oxygen vacancy with 2 incorporated fluorine atoms near the interface of monoclinic HfO2(001) on amorphous SiO2, interface 1, 0.2 Å deep in the monoclinic HfO2
functional: HSE
remark: one site in one model; the defect moves or rebonds away from this site; includes a wider rearrangement of the stack; not checked against measurements
binding energy (positive if bound) relative to 2 separate atoms of interstitial F 4.7 Å into the amorphous SiO2 (Fermi level at the VBM of monoclinic HfO2): -0.39 eV
binding energy (positive if bound) relative to 2 separate atoms of interstitial F 4.7 Å into the amorphous SiO2 (Fermi level at mid-gap of monoclinic HfO2): 3.28 eV

otherwise hydrogen-terminated diamond(111), reaction C2H4(g) → C2H4* (addition to dangling bonds; one C atom bonds to the bare site) at a bare C atom, with an H-terminated C neighbour, 0.88 nm² supercell
functional: transition-state theory on r²SCAN+rVV10
remark: this method missed its lab check on barriers; a barrierless path may exist
log₁₀ of the rate of crossing the barrier from the gas, per free site, in s⁻¹, at p = 1 Torr and T = 700 °C: 1.7
log₁₀ of the rate of crossing the barrier from the gas, per free site, in s⁻¹, at p = 1 Torr and T = 900 °C: 1.9
log₁₀ of the rate of crossing the barrier from the gas, per free site, in s⁻¹, at p = 1 Torr and T = 1100 °C: 2.1